Computed values

[r2SCAN] rhombohedral KNa₂Au₃SbAs (#160): calculated bandgap energy = 0.32 eV
[HSE06] TaCo3Zn2 (P4/mmm) (remark: doubtful: the cell isn't fully relaxed): calculated bandgap energy = 0.00 eV
[r2SCAN] orthorhombic Ti₂PtNiSi₂ (#31): calculated bandgap energy = 0.00 eV
[revPBE0] Al2PSb (P3m1), +1.5% uniaxial strain along [11-20]: calculated bandgap energy = 1.53 eV